First-principles data

[PBE] rhombohedral Sb2Se2Te in R3m, no. 160, atomically thin sheet, layer number N = 1 (remark: doubtful): ionization potential = 4.74 eV
[r²SCAN] rock-salt ScN: longitudinal acoustic velocity (polycrystalline average) = 10.11 km/s, transverse wave speed cT in a polycrystalline solid = 6.267 km/s, θD from elastic constants = 912.2 K; vs expt.: Debye temperature = 721 K
[PBEsol] ferroelectric LiTaO3 in R3c, no. 161, neutral Va(Ta), 40-atom supercell: net spin magnetic moment per cell = 4.999 Bohr magnetons, maximum local spin moment = 0.822 Bohr magnetons
[r²SCAN] orthorhombic Ba2CaPbNb4O12 in Fmmm, no. 69: cell length a = 8.134 Å, unit cell dimension b = 8.134 Å, c lattice constant = 16.23 Å